Simulation summary

We ran HSE06-D3(BJ)//r2SCAN+rVV10 with a ωB97M-V cluster correction on the etch step (*O)SiF3 + HBr(g) → *OH + SiBrF3(g) (HBr breaking the last Si-O back bond; once the site has reacted with 2 HF) on α-cristobalite SiO2(101) surface with 4.9 single silanols/nm² (cell area 1.63 nm²) (remark: r2SCAN+rVV10 missed its lab check on barriers; a higher saddle may lie on the way; the saddle covers only a later part of the step) and found that its activation barrier (from the start of the path) is 1.28 eV, its transition-state energy (relative to the separated reactants) is 1.03 eV and its overall barrier (largest rise from any state to a later one, desorption included) is 1.28 eV. When the reaction H2(g) → H* + H* (dissociative adsorption) at two atoms of one trimer (bare As and bare As) on GaAs(111)B-2×2 free of foreign adsorbates (1.66 nm² supercell) is calculated with RPBE//r2SCAN+rVV10 (remark: r2SCAN+rVV10 missed its lab check on barriers), the activation barrier (from the adsorbed state) is 2.08 eV, the transition-state energy (relative to the separated reactants) is 2.08 eV and the reverse barrier is 1.63 eV. When the reaction Mo(C6H6)2 → Mo(C6H6)* + C6H6 on amorphous WO3 with 4.1 OH per nm² (a model of tungsten's native oxide) (1.46 nm² cell) is calculated with r2SCAN+rVV10 (remark: this method missed its lab check on barriers; a lower path may exist; an electron probably moves on adsorption; from a constrained structure, not a true saddle; may be too low, as electrons probably enter the slab's coarsely sampled conduction band; one patch of a glass that a learned potential made; the adsorbed molecule is an ion), the activation barrier (from the adsorbed state) is 1.22 eV. We ran ωB97M-V//r2SCAN+rVV10 on the etch step *AlF3 + HCl(g) → *AlF3-Cl + H (on 1 O) (HCl splitting its H-Cl bond) on fluorinated α-Al2O3(0001), with 15.3 bridging F per nm² (1.37 nm² supercell) (remark: not checked against measurements; a lower path may exist; a surface atom is also pulled from its site) and found that its activation barrier (from the adsorbed state) is 4.63 eV, its transition-state energy (relative to the separated reactants) is 4.49 eV and its overall barrier (largest rise from any state to a later one) is 4.63 eV. We ran ωB97M-V//r2SCAN+rVV10 with a CCSD(T) cluster correction on the reaction Si3H8(g) + H* → SiH3* + Si2H6(g) (exchange with a surface group; the molecule's Si atom gives one of its own H atoms to the leaving group, and takes the surface's) at a surface Si atom on H/Si(001)-(2×1) with ε∥ = +1.5% (2.44 nm² supercell) (remark: not checked against measurements; the saddle covers only part of the step) and found that its activation barrier (from the adsorbed state) is 2.12 eV, its transition-state energy (relative to the separated reactants) is 1.52 eV, its reverse barrier (from the adsorbed products) is 2.15 eV and its overall barrier (largest rise from any state to a later one, desorption included) is 2.12 eV. We ran HSE06-D3(BJ)//r2SCAN+rVV10 on the reaction SiH4(g) → SiH3* + H* (dissociative adsorption) at the two atoms of one dimer (bare Si and bare Si) on clean Si(001)-(2×1) with one C atom in the nearest equivalent top-layer site not bonded to the reaction site (2.36 nm² supercell) (remark: r2SCAN+rVV10 missed its lab check on barriers) and found that its activation barrier (from the adsorbed state) is 0.20 eV, its transition-state energy (relative to the separated reactants) is -0.26 eV and its reverse barrier is 2.09 eV. We ran optB88-vdW//r2SCAN+rVV10 on the reaction CH3S* + H2O → MeSH + OH* at a full inhibitor layer of methanethiol (bound by MeSH → CH3S* + ½ H2; 6.1 per nm²) on bare Cu(111) (1.48 nm² cell) (remark: r2SCAN+rVV10 missed its lab check on layers' densities and losses; a higher saddle may lie on the way; a lower path may exist) and found that its activation barrier (from the adsorbed state) is 0.89 eV and its transition-state energy (relative to the separated reactants) is 0.62 eV. When the reaction N-SiH2(NHtBu)* + NH3 → N-SiH2(NH2)* + tBuNH2 (co-reactant's ligand exchange; following N-H* + SiH2(NHtBu)2 → N-SiH2(NHtBu)* + tBuNH2; the grafted Si is bonded to one NH of the surface) on beta-Si3N4 (0001) surface, 6.0 NH2/nm² + 6.0 NH/nm² (1.50 nm² supercell) is calculated with ωB97M-V//r2SCAN+rVV10 (remark: r2SCAN+rVV10 missed its lab check on barriers), the activation barrier (from the adsorbed state) is 1.56 eV, the transition-state energy (relative to the separated reactants) is 1.20 eV, the reverse barrier (from the adsorbed products) is 1.64 eV and the overall barrier (largest rise from any state to a later one, desorption included) is 1.56 eV. We ran optB88-vdW//r2SCAN+rVV10 on the reaction Ge-H* + SiH2Cl2 → Ge-Cl* + SiH3Cl on Ge(100)-(2×1), with one H on each dimer atom (1.28 nm² cell) (remark: r2SCAN+rVV10 missed its lab check on barriers) and found that its activation barrier (from the adsorbed state) is 1.16 eV and its transition-state energy (relative to the separated reactants) is 0.78 eV. We ran r2SCAN+rVV10 on the reaction O-H* + SiH3Me → O-SiH2Me* + H2 (SiH3Me = methylsilane) on OH-terminated amorphous HfO2 (6.7 OH nm⁻²) (surface cell area 1.19 nm²) (remark: this method missed its lab check on barriers; one patch of a glass that a learned potential made; other bonds change too) and found that its activation barrier (from the adsorbed state) is 0.72 eV and its transition-state energy (relative to the separated reactants) is 0.13 eV. When the reaction Br* + H* → HBr(g) (recombinative desorption) at the two atoms of one dimer (Ge-Br and Ge-H) on otherwise H-saturated Si(001)(2×1) (2.36 nm² supercell) is calculated with RPBE//r2SCAN+rVV10 (remark: r2SCAN+rVV10 missed its lab check on barriers; the saddle may be that of another motion), the activation barrier is 1.72 eV, the reverse barrier (from the adsorbed products) is 0.01 eV and the overall barrier (largest rise from any state to a later one, desorption included) is 1.72 eV. When the reaction Si-O + H2O → Si-OH + H-O of one molecule with one Si-O bond in organosilicate glass (SiCOH) with one methyl group to each Si (modelled as Si22C22O33H66) (at the bond with the lowest transition state found) is calculated with rev-vdW-DF2 on r2SCAN+rVV10 geometries (remark: barely checked against measurements; the glass is a bond-switching model; probably about 0.2 eV too low, to judge by coupled cluster on molecules), the activation barrier (from the molecule's lowest state beside the bond) is 1.09 eV. We ran optB88-vdW//r2SCAN+rVV10 on the reaction [C5H7O2]* + Mo(PhEt)2 → [C5H7O2]Mo(PhEt)* + PhEt (Mo(PhEt)2 = bis(ethylbenzene)molybdenum) at a full inhibitor layer of acetylacetone (enol) (bound by Hacac → C5H7O2* + ½ H2; 3.4 per nm²), less one molecule per cell, on clean (100) surface of TiN (surface cell area 1.78 nm²) (remark: not checked against measurements; from a constrained structure, not a true saddle; its electronic state is in doubt) and found that its activation barrier (from the adsorbed state) is 3.02 eV. We ran optB88-vdW//r2SCAN+rVV10 on the reaction C6H6 → C6H5* + H* (by C-H scission) on bare Ru(0001) (1.01 nm² cell) (remark: r2SCAN+rVV10 missed its lab check on barriers) and found that its activation barrier (from the adsorbed state) is 0.91 eV and its transition-state energy (relative to the separated reactants) is -1.22 eV.